First-principles data

In1 N6 Sc3 Y2 (No. 25), neutral V_Sc (site 1 of 3), 24-atom supercell, elemental reference states | DFT-r2SCAN | E_form 10.11 eV
Ag2 Al5 Co2 Rh1 (No. 38) | MACE-MPA-0 (machine-learned potential) (remark: doubtful: it relaxed to a cell whose proportions differ from the given one's by over 8%) | highest Γ-point phonon frequency of the simulation cell 334.1 cm^-1
scandium(III) selenide (No. 166) | SevenNet-0+D3(BJ) (machine-learned potential) | elastic stiffness c44 9.10 GPa | ν_VRH 0.300
Cu1 In2 Pd8 (No. 12), (100)-oriented surface, 20.0 Å thick film | DFT-r2SCAN | density of states N(E) averaged over approximately EF ± 0.2 eV 0.500 states/eV per atom